When trigonal ZrS₂ (zirconium disulphide) (P3̄m1) (1T, (0001)[1̄100] shear, other stresses relaxed) is calculated with rev-vdW-DF2 (remark: not checked against measurements; the indices depend on the axes' setting, which may be turned 180° about c from the usual one), the engineering shear strain at the peak stress is 12.2 %.

When the reaction MoO2(acac)2(g) + 3 H2O(g) → Mo(s) + 7/2 C2H4(g) + 3 HCHO(g) + 3 O2(g) (acac: acetylacetonate) is calculated with ωB97M(2) with measured sublimation enthalpies (remark: the same calculation in ωB97M-V missed its lab check), the reaction enthalpy at 298 K is 18.88 eV.

We ran rev-vdW-DF2 on the reaction C6H6* → cyclo[CCHCHCHCHCH]* + H* on Si/Ti-terminated Ti5Si3(0001) (remark: the program warned about an electronic state) and found that its C-H distance in the transition state (breaking bond) is 1.58 Å, its magnitude of the transition state's imaginary frequency (rigid slab) is 912 cm-1, its net Bader charge on the adsorbate in the transition state is -1.46 e and its zero-point correction to the forward barrier is -0.18 eV.

We ran r2SCAN+rVV10 on the reaction Si-O + HCl → Si-Cl + H-O of one molecule with one Si-O bond in La₂Si₂O₇ in the amorphous state (single typical site, bond length 1.69 Å, target Si coordination: 4 O, leaving O coordination: 2 Si and 1 La, angles to the bond at O: 90°, 135°) (remark: this method missed its lab check on reaction energies; a learned potential made the glass; other bonds change too; the search is unsure in glasses with a metal; includes a lasting rearrangement of the glass) and found that its reaction energy (from the free gas and the empty glass, negative if favourable) is 2.62 eV.

When a Ga atom (bonded to 5 O; 3.10 Å from the defect) at interstitial H (charge -1; as a hydroxyl; nearest metals Ga at 2.4 Å, In at 2.8 Å, Ga at 2.9 Å, Ga at 3.1 Å and Ga at 3.4 Å) in a-InGaO (In:Ga = 1:2) is calculated with LAK on r2SCAN geometries (remark: such values missed their lab check; a learned potential made the glass; metals trap two of the electrons, and in HSE06 such forms are almost never as stable as charge +1), the quadrupole coupling C_Q of ⁷¹Ga is 15.9 MHz.

When the band of the Si-N stretch of NH2 bonded to Si (one mode per cell) at the reacting site after the step N-H* + SiMe2(NMe2)2 → N-SiMe(NMe2)2* + CH4 on β-Si3N4(0001) with 6.0 NH2 and 6.0 NH per nm² (1.5 nm² cell) is calculated with r2SCAN+rVV10 (remark: the product may have lower forms), the mean length of the stretching bonds is 1.723 Å and the Cartesian force constant between the bond's two atoms (along the bond) is 20.4 eV/Å².

When Si_Al in cubic PtAl₂ (platinum dialuminide) (Fm3̄m) (chemical potentials bounded by the elemental phases or spontaneous vacancy formation, competing compounds not considered) is calculated with RPBE on r2SCAN geometries (remark: not checked against measurements), the solution energy (Pt-rich, Si from bulk Si) is -0.86 eV and the solution energy (Al-rich, Si from bulk Si) is 0.46 eV.

We ran HISS on a substitutional rhenium impurity at the tin site in rutile SnO2 (P42/mnm, #136) (spin state with total moment 1 μB for defect charge +2 and 2 μB for defect charge +1) (remark: such values missed their lab check) and found that its emission width at 0 K (electron capture at charge +2) is 0.54 eV and its emission width at 0 K (hole capture at charge +1) is 0.56 eV.

We ran PBEsol on HSE06 geometries on the Ti_Zr–N_O pair in monoclinic zirconium oxide (charge +2, spin 1/2, on the O site with 3 Zr at a mean 2.09 Å, about C1 symmetry, nucleus: Ti with 6 O at 1.92 to 2.28 Å and 1 N at 2.02 Å, part of the defect, 2.02 Å from the atom with the most spin) (remark: transition-metal guests' couplings missed their lab check; much of the isotropic part may be the PAW potential's error; the orbital term is left out, and may be large) and found that its isotropic ⁴⁷Ti hyperfine coupling a is 0.76 MHz.

We ran RPBE//r2SCAN+rVV10 on the etch step *Hf + *OH + HF(g) + NH3(g) → *Hf-F + H2O(g) + NH3(g) (HF turning OH into H2O, with NH3 as the proton's relay) on amorphous HfO2 with 6.7 OH per nm² (1.19 nm² cell) (remark: not checked against measurements; a higher saddle may lie on the way; one patch of a glass that a learned potential made; the product is barely a minimum; the saddle covers only a later part of the step; the saddle covers only part of the step) and found that its reverse barrier (from the adsorbed products) is 0.03 eV.

We ran HISS on the V_Al–C_N pair in AlN (aluminium nitride) (M_tot = 0 μ_B at q = -2, M_tot = 1 μ_B at q = -3, metastable state at q = -2) (remark: the pair isn't bound at some charges; such barriers missed their lab check, and real ones can be far lower) and found that its classical capture barrier from the configuration-coordinate curves (electron capture at charge -2) is 1.96 eV and its Marcus capture barrier (electron capture at charge -2) is 1.87 eV.

When the gas-phase dissociative ionization e⁻ + PGMEA → CH3OCH2CH(O)CH3 + CH3CO⁺ + 2 e⁻ (parent molecule: 1-methoxy-2-propyl acetate) is calculated with CCSD(T)//ωB97X-D3(BJ), the thermochemical threshold energy at 0 K is 11.24 eV.

When Cu on Ga's site in Ga7AlAs8 (F-43m) (an ordered alloy, on the 4a site with 4 As neighbours at a mean 2.46 Å) is calculated with r2SCAN (remark: the spin is unsure), the unpaired electrons (charge 0) is 2, the unpaired electrons (charge -1) is 1, the unpaired electrons (charge -2) is 0.0, the local moment on the Cu atom (charge 0, in its PAW sphere) is 0.28 μB and the local moment on the Cu atom (charge -1, in its PAW sphere) is 0.18 μB.

When Ir on Al's site in α-Al2O3 (R-3c) (charge -1, spin 1/2, about C1 symmetry, nucleus: O with 4 Al at 1.80 to 2.02 Å, 4.3 Å from the atom with the most spin) is calculated with r2SCAN on HSE06 geometries, the net spin on the atom (in its Voronoi cell) is 0.005 electrons.

When 2H-stacked WS₂ (P63/mmc) in which chlorine substitutes for 2.08% of the sulfur atoms (impurity density 7.7×10²⁰ cm⁻³) (bulk layered, fixed cell of the undoped crystal (r2SCAN+rVV10), periodic neutral dopants, 3m site, SOC excluded) is calculated with r2SCAN on r2SCAN+rVV10 geometries (remark: the same calculation in HSE06 missed its lab check; another form is close in energy, and other methods may prefer it; the band is ill-defined at some k-points; the sampled k-points may miss some valleys), the optical effective mass of the electrons is 0.636 m_e and the unscreened plasma energy is 1.29 eV.

When the V_O–C_O pair in β-gallia (4-fold Ga-coordinated O site (mean distance 2.01 Å) and 3-fold Ga-coordinated O site (mean distance 1.87 Å), total magnetic moment 0 μB for q = +2 and 1 μB for q = +1, metastable configuration for q = +1) is calculated with DD-r2SCAN (remark: one charge is never the lowest (negative U); one vibration describes it poorly; from an extrapolated curve; such barriers missed their lab check, and real ones can be far lower), the classical capture barrier from the configuration-coordinate curves (electron capture at charge +2) is 0.06 eV and the Marcus capture barrier (electron capture at charge +2) is 0.06 eV.